{"formula": "LaMg₄NaP₄", "sg": "P2/m", "xc": "PET-OMat-S+D3(BJ) (machine-learned potential)", "remark": "without LO-TO splitting", "top zone-centre optical mode [cm⁻¹]": 350}
{"formula": "V₃Na₂S₆Te", "sg": "P6̄2m", "case": "+3.38% [0001]/[11̄00] shear strain", "xc": "LAK", "near-Fermi-level density of states (DOS, window half-width ≈ 0.4 eV) [states/eV per atom]": 0.419}